DFT results

We ran rigid-ion Morse (force field) on monoclinic TiGe3O8 (P2) and found that its energy of mixing from GeO2 and TiO2 in the Pbcn structure is 6.103 meV/atom.